When boundary diffusion of W in hcp Ru along the (11$\bar{2}$2)[1$\bar{1}$00] symmetric tilt boundary is calculated with r2SCAN (remark: this method missed its lab check), the Q ∥ [1$\bar{1}$00] (incl. any defect formation) is 4.25 eV, the Q ∥ [11$\bar{2}$$\bar{3}$] (incl. any defect formation) is 3.65 eV, the activation energy in the easiest direction minus the bulk value is -1.62 eV and the difference between grain-boundary and bulk activation energies plus segregation energy (lowest-barrier direction) is -1.78 eV.